monoclinic CuAuF6 (#5) by PBEsol+DMFT => highest long-lived on-site d-electron moment in the paramagnetic (PM) phase 0.457 Bohr magnetons, largest instantaneous d-shell magnetic moment 0.985 Bohr magnetons
rhombohedral Fe9ZrHf2 (#166), Nb_Zr center, 1 out of 4 by PBEsol+DMFT => highest long-lived on-site d-electron moment in the paramagnetic (PM) phase 1.314 Bohr magnetons, largest instantaneous d-shell magnetic moment 2.162 Bohr magnetons
FeGa3 (P42/mnm), Pt substituting for Ga (3-fold site), 8.33% Pt by PBEsol+DMFT => highest long-lived on-site d-electron moment in the paramagnetic (PM) phase 0.537 Bohr magnetons, largest instantaneous d-shell magnetic moment 1.756 Bohr magnetons
AgCoF4 (Cmmm) by PBEsol+DMFT (remark: not the ground state; doubtful: the run may have ended in a false, metastable or unconverged electronic or spin state) => highest long-lived on-site d-electron moment in the paramagnetic (PM) phase 2.846 Bohr magnetons, largest instantaneous d-shell magnetic moment 2.875 Bohr magnetons
VZrCN (R-3m), neutral Zr-on-V antisite, 32-atom cell by PBEsol+DMFT => highest long-lived on-site d-electron moment in the paramagnetic (PM) phase 0.274 Bohr magnetons, largest instantaneous d-shell magnetic moment 1.775 Bohr magnetons
beta-MoGe2 (I4/mmm) by PBEsol+DMFT => highest long-lived on-site d-electron moment in the paramagnetic (PM) phase 0.067 Bohr magnetons, largest instantaneous d-shell magnetic moment 1.712 Bohr magnetons
RuNi6Cu (P4/mmm), neutral Ru vacancy, 32-atom cell by PBEsol+DMFT => highest long-lived on-site d-electron moment in the paramagnetic (PM) phase 0.368 Bohr magnetons, largest instantaneous d-shell magnetic moment 1.571 Bohr magnetons
monoclinic SnMnCa2Se4 (#10), neutral V_Ca center (site 2 of 2), 32-atom simulation cell by PBEsol+DMFT => highest long-lived on-site d-electron moment in the paramagnetic (PM) phase 4.847 Bohr magnetons, largest instantaneous d-shell magnetic moment 4.863 Bohr magnetons